First-principles data

Formula	Symmetry	Case	Method	Remark	Result
ordered Mg$_{2}$CuSn$_{0.5}$Ge$_{0.5}$	P$\bar{6}$m2	-	OFR2	-	density of states within about 0.2 eV of the Fermi level 0.343 states/eV per atom
IrCaN	P4$_{2}$/mmc	-	LDA	-	density of states within about 0.2 eV of the Fermi level 0.348 states/eV per atom
InTiZr$_{4}$	P4/mmm	-	OFR2	-	density of states within about 0.2 eV of the Fermi level 1.187 states/eV per atom
NbSnGe$_{2}$	Pmc2$_{1}$	-	AM05	-	density of states within about 0.2 eV of the Fermi level 0.272 states/eV per atom
MoNi5	Cmmm	-	GGA-PBEsol	-	density of states within about 0.2 eV of the Fermi level 0.910 states/eV per atom; shear modulus (Hill average) 107.0 GPa; Young's modulus (Hill average) 280.2 GPa; Poisson's ratio (Hill average) 0.309; longitudinal speed of sound in a polycrystal 6.314 km/s; transverse speed of sound in a polycrystal 3.321 km/s
BeSr$_{2}$Sb$_{2}$	Cmc2$_{1}$	-	HSE12s	-	density of states within about 0.2 eV of the Fermi level 0.038 states/eV per atom
Pt$_{3}$HfMg$_{2}$	P4/mmm	-	mBEEF	-	density of states within about 0.2 eV of the Fermi level 0.344 states/eV per atom
V6IrNi	Pm-3	-	LDA	-	density of states within about 0.2 eV of the Fermi level 0.919 states/eV per atom
NbTa$_{2}$Si	Ama2	-	r²SCAN	-	density of states within about 0.2 eV of the Fermi level 1.081 states/eV per atom
GaSbOS$_{2}$	P4/nmm	-	HSE06+D3(BJ)	-	density of states within about 0.2 eV of the Fermi level 0.096 states/eV per atom
TlIn$_{2}$Hf	I$\bar{4}$m2	-	r²SCAN	-	density of states within about 0.2 eV of the Fermi level 0.332 states/eV per atom; mean Fermi velocity 7.391 10⁵ m/s
ordered PbGe$_{0.5}$Si$_{3.5}$	Imm2	lattice parameters set to Sn$_{2}$GeSi$_{7}$ values	GGA-PBEsol	-	density of states within about 0.2 eV of the Fermi level 0.090 states/eV per atom
WC-type molybdenum phosphide	-	-2% biaxial strain parallel to (11$\bar{2}$0)	GGA-PBEsol	-	density of states within about 0.2 eV of the Fermi level 0.397 states/eV per atom; mean Fermi velocity 6.143 10⁵ m/s; Drude plasma energy (mean over directions) 5.600 eV; resistivity times mean free path, ρλ (mean over directions) 10.73 10⁻¹⁶ Ω m²; energy relative to the unstrained cell 17.16 meV/atom; mean in-plane stress, positive in tension -9.852 GPa
ScZr4	I4/m	-	rev-vdW-DF2	-	density of states within about 0.2 eV of the Fermi level 1.524 states/eV per atom
PdAg5	Cmmm	-	r²SCAN	-	density of states within about 0.2 eV of the Fermi level 0.241 states/eV per atom
Sn$_{2}$ZrTe$_{6}$	R$\bar{3}$	-	SCAN+rVV10	-	density of states within about 0.2 eV of the Fermi level 0.716 states/eV per atom
HfNiCuIn	F-43m	-3% biaxial strain in the (001) plane, other dimensions held	MS0	-	density of states within about 0.2 eV of the Fermi level 0.372 states/eV per atom; mean Fermi velocity 4.694 10⁵ m/s; energy relative to the unstrained cell 31.59 meV/atom; mean in-plane stress, positive in tension -11.46 GPa
CuAg$_{2}$Mo$_{2}$	I4mm	under 4 GPa	r²SCAN+SOC	-	density of states within about 0.2 eV of the Fermi level 0.635 states/eV per atom
TcRbF$_{6}$	Fm$\bar{3}$m	+3% biaxial strain parallel to (110)	LDA	doubtful: the average over energy may be far from the value at the Fermi level itself, and can even change the other way	density of states within about 0.2 eV of the Fermi level 2.049 states/eV per atom
TiNbP2	P-3m1	on the lattice of TiWP2	MS2	-	density of states within about 0.2 eV of the Fermi level 0.620 states/eV per atom; mean Fermi velocity 3.485 10⁵ m/s
Pd$_{3}$MoTi$_{2}$Ge$_{3}$	Amm2	-	BEEF-vdW	-	density of states within about 0.2 eV of the Fermi level 0.843 states/eV per atom
Cu$_{4}$NbMg	F$\bar{4}$3m	-	r²SCAN-L	-	density of states within about 0.2 eV of the Fermi level 0.822 states/eV per atom
WRh2	Cmcm	-	LDA	-	density of states within about 0.2 eV of the Fermi level 0.662 states/eV per atom
L12 titanium trialuminide	-	-	HSE	-	density of states within about 0.2 eV of the Fermi level 0.455 states/eV per atom; mean Fermi velocity 6.404 10⁵ m/s
MoRuNi2	I-4m2	-	AM05	-	density of states within about 0.2 eV of the Fermi level 1.002 states/eV per atom; mean Fermi velocity 2.671 10⁵ m/s
PtRu$_{4}$Ti	F$\bar{4}$3m	lattice parameters set to TiCo$_{4}$Pt values	r²SCAN+rVV10	-	density of states within about 0.2 eV of the Fermi level 1.133 states/eV per atom
Sr2TiAlO6	Fm-3m	on the lattice of Sr2ZrAlO6	r²SCAN	-	density of states within about 0.2 eV of the Fermi level 0.459 states/eV per atom
Al$_{2}$MgGe$_{2}$	P$\bar{3}$m1	-	HSE	-	density of states within about 0.2 eV of the Fermi level 0.078 states/eV per atom
SrCu2GeP	I4mm	-	optB88-vdW	-	density of states within about 0.2 eV of the Fermi level 0.251 states/eV per atom
TaInSe2	P-6m2	-	SCAN+rVV10	-	density of states within about 0.2 eV of the Fermi level 0.391 states/eV per atom; mean Fermi velocity 4.903 10⁵ m/s
NiAu$_{2}$Sr$_{2}$O$_{2}$Se$_{2}$	I4/mmm	-	MS-PBEl	-	density of states within about 0.2 eV of the Fermi level 0.211 states/eV per atom; spin polarisation near the Fermi level -65.54 %
ScNi4Ag	#216	lattice parameters set to NdNi4Ag values	GGA-PBEsol	doubtful	density of states within about 0.2 eV of the Fermi level 1.162 states/eV per atom